When MoOF4* on Mo(321) is calculated with rev-vdW-DF2 (remark: this method missed its lab check on binding energies; some starts fell apart, so it may be short-lived), the adsorption Gibbs free energy ΔG_ads(T, p) at T = 200 °C and p = 10 Pa, harmonic approximation is -3.06 eV, the adsorption Gibbs free energy ΔG_ads(T, p) at T = 300 °C and p = 10 Pa, harmonic approximation is -2.79 eV and the adsorption Gibbs free energy ΔG_ads(T, p) at T = 400 °C and p = 10 Pa, harmonic approximation is -2.52 eV.

When the cleavage of the Sn–O bond by aqueous H2PO4⁻ in the Sn(OH)3-OSn(OH)3 cluster model of SnO2 (3 further explicit waters, etchant at 1 mol/L, a path on which the metal first binds the new group) is calculated with r2SCAN-D4/SMD//B3LYP-D4 (remark: this method missed its lab check; includes the metal's uptake of water; the metal may hold too few waters; forms with a further bridge, which can be much lower, were left out), the relative Gibbs energy of the pre-reactive complex (25 °C, separated reactants as zero) is -66.9 kJ mol⁻¹, the free energy of the Sn–O bond-forming transition state TS1 relative to the isolated reactants at 25 °C is -59.9 kJ mol⁻¹, the ΔG(INT) relative to isolated reactants (bond unbroken, new metal-bound group other than H₂O, T = 25 °C) is -116.9 kJ mol⁻¹, the Gibbs energy at 25 °C of the second transition state, where the tin–oxygen bond breaks, referenced to infinitely separated reactants is -77.3 kJ mol⁻¹ and the ΔG_PC relative to isolated reactants (T = 25 °C) is -83.6 kJ mol⁻¹.

When a vacancy of Ge in α-quartz GeO2 [P3121] (in its lowest form at each charge) is calculated with hybrid DFT (HSE06) (remark: depends on the cell's size; not checked against measurements), the algebraically smallest eigenvalue of P_ij, the elastic dipole tensor, in the -2 charge state with E_F at the valence-band edge (positive if the crystal expands) is -23.0 eV, the intermediate principal value of the force dipole tensor (elastic dipole, positive for dilation of the crystal) in the -2 charge state, E_F at the valence band top is -2.3 eV and the P_max(q = -2, E_F = E_VBM), largest eigenvalue of the elastic dipole tensor (positive = expansion) is 2.7 eV.

We ran PBEsol ΔSCF on r2SCAN+rVV10 geometries on a Hf atom (in C4H14HfN3; bonded to 3 N, and to 2 O of the surface) of the adsorbed product of the step O-Hf(C5H5)(NMe2)2* + NH3 → O-Hf(NH2)(NMe2)2* + CpH (earlier: HfCp(NMe2)3 binds at O-H and loses NMe2 as HNMe2) on (101) surface of α-cristobalite SiO2 with a single-silanol density of 4.9 nm⁻² (coverage 0.61 per nm²) (remark: its lab check passed, but had no case like this; its calibration, in a metal, may not carry over; the product may have lower forms; less sure for a transition metal in a compound) and found that its Hf 4f7/2 core-level binding energy (CLBE, from the surface's pre-adsorption vacuum level, aligned to one measured peak) is 20.77 eV.

We ran PBE0-D3(BJ)//ωB97X-D3(BJ) on the gas-phase dissociative electron attachment e⁻ + WO(OMe)2 → W(OMe)2⁻ + O (remark: not checked against measurements) and found that its 0 K thermochemical threshold energy is 7.26 eV.

When CHF3 adsorbed on the hydroxylated bixbyite Y2O3 (111) surface (3.1 bridging OH nm⁻²) (coverage 0.52 per nm², intact) is calculated with rev-vdW-DF2//r2SCAN+rVV10 (remark: not checked against measurements), the electronic adsorption energy ΔE_ads, exothermic negative is -0.46 eV.

We ran DD-PBE0 on HSE06 geometries on interstitial Ta in β-Si3N4 [P63/m] (charge +2, spin 3/2, about S6 symmetry, nucleus: Si with 4 N at 1.73 to 1.74 Å, 5.76 Å from the atom with the most spin, mean of 6 alike) and found that its atomic spin population (Voronoi partitioning) is 0.001 electrons.

When the perovskite phase of LaAlO3 ((111) film at -2% biaxial strain, space group C2/m, pseudocubic axes a ≤ b ≤ c) is calculated with r2SCAN+rVV10 (remark: not checked against measurements; its symmetry isn't settled), the lattice parameter a is 3.738 Å, the b lattice parameter is 3.746 Å, the unit-cell dimension c is 3.747 Å, the volume per formula unit is 52.42 Å3, the average bond angle at anions shared by neighboring octahedra is 172.0 ° and the maximum angular distortion of the unit cell from 90° is 1.2 °.

We ran r2SCAN+rVV10//rev-vdW-DF2 on the elementary step C2H4* → CH2CH* + H* on C-covered Ir(111) with 3.9 preadsorbed C atoms per nm² (1.03 nm² cell) (remark: not checked against measurements; the layer rearranges into a lower form than its reference; the search may have missed a lower arrangement of the layer) and found that its reaction energy for separately adsorbed reactants and products is -0.01 eV.

When the Cu interstitial (Cu_i) in cubic boron nitride (charge +1, no free-carrier scattering, 1e20 defects/cm³, 300 K, relaxation-time approximation) is calculated with r2SCAN + T-matrix and Boltzmann transport (remark: this method missed its lab check on dopants that give free carriers; the defect's scattering is probably a little low; may not be converged in the phonon mesh), the frequency up to which the spectral thermal conductivity integrates to 50% of κ_lat is 11 THz and the cutoff phonon mean free path for 50% accumulation of κ_lat is 75 nm.

When the reaction CH3OH* → CH3* + OH* on Si-terminated tetragonal MoSi2(112) is calculated with rev-vdW-DF2, the breaking C-O bond distance at the TS is 2.07 Å, the magnitude of the TS imaginary frequency with the slab atoms held fixed is 378 cm^-1, the total net Bader charge of the adsorbed species in the TS geometry is -0.49 e and the ZPE difference between transition state and initial state is -0.16 eV.

When the gas-phase dissociation IrO2F⁻ → IrO2⁻ + F is calculated with ωB97M-V//ωB97X-D3(BJ) (remark: not checked against measurements), the D(0 K) is 3.21 eV.

We ran DFT (r2SCAN) on an O atom (bonded to 1 In and 2 Ga; 3.92 Å from the defect) at interstitial H (charge +1; as a hydroxyl; nearest metals Ga at 2.4 Å, Ga at 2.5 Å, Zn at 2.9 Å, Zn at 3.1 Å and Ga at 3.2 Å) in a-InGaZnO4 (low density, 5.24 g/cc) (remark: such values missed their lab check; a learned potential made the glass) and found that its ¹⁷O QCC (C_Q) is 4.82 MHz and its η (EFG) is 0.51.

When the I2 stacking fault on (0001) in Re [P63/mmc] (under 2% compressive biaxial strain in the plane) is calculated with DFT (r2SCAN) (remark: rough), the expansion normal to the fault plane is 0.01 Å.

We ran r2SCAN+rVV10//rev-vdW-DF2 on the reaction Al(CH3CH(CH2)CH3)2* → Al(CH3CH(CH2)CH3)* + CH3CH(CH2)CH3* on Al-terminated Al3Ti(110) (remark: the same calculation in rev-vdW-DF2 missed its lab check; no saddle was found on the path; the top lies below the separated reactants or products) and found that its E_max(proposed path) − E(adsorbed reactant) is -0.02 eV.

When the gas-phase dissociative electron attachment e⁻ + BCl3(PMe3) → BCl3⁻ + PMe3 is calculated with PBE0-D3(BJ)//ωB97X-D3(BJ) (remark: not checked against measurements), the 0 K thermochemical threshold energy is 0.82 eV.

When the reaction Co(CH2CHCH2)(CO)3* → Co(CH2CHCH2)(CO)2* + CO* on Co/Si-terminated CoSi(100) precovered with 3.8 CO per nm² (1.56 nm² cell) is calculated with harmonic transition-state theory on rev-vdW-DF2 (remark: this method missed its lab check on clean surfaces' barriers; an adsorbed state may be short-lived; the barrier may be too high, as the path starts above the reactants' lowest state; an earlier saddle may be higher), the log10 k_b (s⁻¹ per site, unit coverages) at 300 °C is -7.8.

We ran r2SCAN on HSE06 geometries on As on Si's site next to interstitial C in diamond cubic Si [Fd-3m] (charge 0, spin 1/2, about Cs symmetry, nucleus: Si with 1 C at 1.86 Å and 3 Si at 2.32 to 2.43 Å, 1.86 Å from the atom with the most spin) (remark: sensitive to the k-mesh) and found that its atomic spin population (Voronoi partitioning) is 0.006 electrons.

We ran DFT (r2SCAN) on an O atom (bonded to 2 In and 1 Ga; 3.59 Å from the defect) at interstitial H (charge -1; as H on metal; nearest metals In at 1.9 Å, In at 1.9 Å, Ga at 2.5 Å, Ga at 2.6 Å and In at 3.2 Å) in a-In-Ga-O (cation ratio In:Ga = 2:1) (remark: such values missed their lab check; a learned potential made the glass; usually not the lowest form at this charge; includes a lasting rearrangement of the glass) and found that its ¹⁷O QCC (C_Q) is 4.49 MHz and its η (EFG) is 0.29.

When the reaction [C4H9S]* + HfCp2Me2 → Me* + [C4H9S]Hf(C5H5)2Me (HfCp2Me2 = bis(cyclopentadienyl)dimethylhafnium) at a full inhibitor layer of butanethiol (bound by BuSH + OH* → C4H9S* + H2O; 3.3 per nm²), less one molecule per cell, on amorphous HfO2 with 6.7 OH per nm² (1.19 nm² cell, gas at 10 Pa) is calculated with transition-state theory on optB88-vdW//r2SCAN+rVV10 (remark: not checked against measurements; an unconfirmed saddle; one patch of a glass that a learned potential made; with estimated vibrations), the common logarithm of the forward reaction rate coefficient (per second, from the adsorbed state) at 250 °C is -0.7.

We ran DFT (r2SCAN) on W on Si's site in a stack of amorphous SiO2 between W(110) electrodes with 1.8 more O per nm² (2.2 Å from the electrode's outer plane at interface 1, at a site bonded to 4 O, 8.8×10¹³ per cm²) (remark: one site in one model; the defect moves or rebonds away from this site; includes another atom's leaving its site) and found that its shortest bond distance from the W atom, to a neighboring O is 1.85 Å.

When the gas-phase dissociation MgH(OEt) → MgH + OEt is calculated with PBE0-D3(BJ)//ωB97X-D3(BJ) (remark: not checked against measurements; a structure keeps a stray imaginary mode), the bond dissociation energy D_0 is 3.83 eV.

When a vacancy on O's site in monoclinic gallium oxide (threefold (two octahedral Ga neighbors) O site, neutral, averaged over directions) is calculated with r2SCAN + T-matrix and Boltzmann transport (remark: this method missed its lab check; a lower structure may have been missed; this charge state may not be the stable one), the phonon thermal conductivity at room temperature and a defect density of 1 × 10¹⁷ cm⁻³ is 18.7 W m-1 K-1, the 300 K lattice thermal conductivity at a defect density of 1E18 cm-3 is 18.6 W m-1 K-1, the κ_lat(300 K) at a defect concentration of 1×10¹⁹ cm⁻³ is 17.9 W m-1 K-1, the lattice thermal conductivity at room temperature for a defect concentration of 1 × 10²⁰ cm⁻³ is 14.9 W m-1 K-1 and the lattice part of the thermal conductivity at room temperature with 1 × 10²¹ defects per cm³ is 8.29 W m-1 K-1.

We ran rev-vdW-DF2 on an adlayer of IrCp on Si-terminated IrSi(011) (axes b < a < c) (1.57 nm² cell) (remark: a forced packing, past saturation) and found that its Φ(θ = 5.1 nm⁻²) is 4.49 eV and its mean Bader charge per adsorbate at 5.1 per nm² is -0.48 e.